Calculated properties

| formula | symmetry | system | theory | remark | formation energy per atom [eV/atom] | measured |
|---|---|---|---|---|---|---|
| Sn4WS2Se8 | P3m1 | - | rev-vdW-DF2 | - | -0.31 | - |
| In2NSb | P3m1 | - | DFT (PBE) | - | 0.23 | - |
| ScAl3N4 | Cm | Cm order with 46% unlike pairs | DFT (PBE) | - | -1.39 | - |
| ordered In0.25Ga0.75S | P3m1 | - | DFT (LDA) | - | -0.77 | - |
| ZnBi2TiO6 | P4mm | - | DFT (LDA) | - | -2.14 | - |
| LaVTe4 | P2/m | - | DFT (LDA) | doubtful: it includes the strain energy of another functional's geometry | -0.59 | - |
| AgSe | F-43m | - | PET-OMat-S (machine-learned potential) | - | 0.08 | - |
| Al6PAs5 | Pm | - | DFT (LDA) | doubtful: it includes the strain energy of another functional's geometry | -0.49 | - |
| Mg2TiB6 | Cmmm | - | PET-OMat-S (machine-learned potential) | - | -0.40 | - |
| hexagonal MoSi2 | - | - | PET-OMat-S (machine-learned potential) | - | -0.45 | MoSi2 (I4/mmm): formation enthalpy -131.4 kJ/mol (298 K) |
| Li4BaSe2I2 | P4/mmm | - | PBE+D3 | - | -1.45 | - |
| Ti2W2VN5 | I4mm | - | DFT (PBEsol) | - | -1.05 | - |
| Ti3Nb | Amm2 | - | DFT (PBEsol) | doubtful: it includes the strain energy of another functional's geometry | 0.06 | - |
| PbTiO3 | Imma | - | MACE-MPA-0 (machine-learned potential) | - | -2.43 | PbTiO3 (tetragonal, P4mm): formation enthalpy -1145.2 kJ/mol (298 K) |
| ordered In0.75Ga0.25Sb0.25As0.75 | Pm | - | PET-OMAD-S (machine-learned potential) | - | -0.15 | - |
| CdZn3S3Se | P3m1 | - | DFT (PBEsol) | - | -0.72 | - |
| Al3As2Sb | I-4m2 | - | DFT (r2SCAN) | - | -0.47 | - |
| Re3Si | Pm-3n | - | DFT (r2SCAN) | - | 0.22 | Re3Si (phase not stated): formation enthalpy -51.7 kJ/mol (298 K) |
| SnGe3 | P-4m2 | - | LAK | - | 0.05 | - |
| Pb3Si5 | Amm2 | - | PET-MAD-S 1.6 (machine-learned potential) | - | 0.35 | - |
| MgSc2O4 | I4/mmm | - | DFT (PBE) | - | -2.78 | - |
| ordered ZnIn0.5Al1.5O4 | R-3m | - | DFT (PBE) | doubtful: it includes the strain energy of another functional's geometry | -2.25 | - |
| ordered As2Se0.5S0.5 | Pc | - | DFT (PBEsol) | - | 0.07 | - |
| Ge2BiSc3Te8 | Pm | - | revTPSS | doubtful: it includes the strain energy of another functional's geometry | -0.49 | - |
| HfWSe8 | P422 | - | DFT (PBE) | - | -0.47 | - |
| TaNb2CN2 | C2 | - | DFT (PBE) | doubtful: it includes the strain energy of another functional's geometry | -0.90 | - |
| Y2AuO4 | I4/mmm | - | WC | - | -2.61 | - |
| Ni3Cu3Sn2 | Pmm2 | - | r2SCAN+rVV10 | doubtful: it includes the strain energy of another functional's geometry | -0.08 | - |
| MgAl4 | I4/mmm | - | MACE-MPA-0 (machine-learned potential) | - | 0.01 | - |
| GeSSe | P3m1 | - | DFT (LDA) | - | -0.27 | - |
| KYCd2Cl8 | Cm | - | PET-OMAD-S+D3(BJ) (machine-learned potential) | - | -1.65 | - |
| ordered ScGa0.5Al0.5S3 | Cm | - | DFT (LDA) | - | -1.51 | - |